silanol-terminated SiO2 (α-cristobalite, (101) face) with 4.9 single ≡Si–OH sites per nm², C atom (in C6H17HfN2O; bonded to 2 H, N and C; one of 2 alike) of the adsorbed product of the step O-Hf(NEtMe)3* + H2O → O-Hf(NEtMe)2(OH)* + HNEtMe (earlier: Hf(NEtMe)4 binds at O-H and loses NEtMe as HNEtMe), surface concentration Γ = 0.61 nm⁻² | HSE06 ΔSCF on r2SCAN+rVV10 geometries (remark: not checked against measurements; the product may have lower forms) | C 1s binding energy shift relative to C bonded to 2 H, N and C in gas-phase Hf(NEtMe)4 -0.25 eV